Simulation summary

| Crystal | Case | Method | Mean O–Ru bond distance between adsorbate and surface [Å] | Mean C–Ru bond distance between adsorbate and surface [Å] | Mean net Bader charge of the largest adsorbed fragment per molecule [e] | Change in the cell's dipole moment from the uninhibited surface (positive if its positive end points outward) [e Å] |
|---|---|---|---|---|---|---|
| bare Ru(0001) | inhibitor layer of phenol (bound by phenol → C6H5O* + ½ H2), 1.57 nm² cell, 0.6 molecules per nm² | r2SCAN+rVV10 | 2.09 | 2.29 | -0.70 | 0.43 |